Computed values

Within a collision-limit estimate on PBE0-D3(BJ), the gas-phase reaction HfF3Cl → HfF3 + Cl (remark: not checked against measurements) is found to have an upper-bound log10 k(p→∞) at 200 °C, with k in s⁻¹ of -38.9, an upper-bound log10 k(p→∞) at 300 °C, with k in s⁻¹ of -29.2 and an upper-bound log10 k(p→∞) at 400 °C, with k in s⁻¹ of -22.4.